Simulation summary

V2CrRe (311) (Fm-3m) by r2SCAN meta-GGA -> surface energy 3.3 J m-2
TiV2 (I4/mmm) by r2SCAN meta-GGA -> K_0 114 GPa
BeCdSn2As4 (I-4) by r²SCAN+rVV10 -> weighted surface energy of the Wulff shape 0.813 J m-2, relative area of the most exposed facet family in the Wulff construction 33 %, Wulff shape flatness 1, elongation ratio of the Wulff shape 1.08, degree of sphericity of the equilibrium crystal habit 0.96, 5 nm particle formation energy -0.038 eV atom⁻¹
ZnHfN2 (P3m1) by r²SCANh -> theoretical lowest direct bandgap 3.67 eV, theoretical E_g (with SOC) 3.28 eV, density ρ 9.39 g/cc, energy above the convex hull of competing phases -73 meV per atom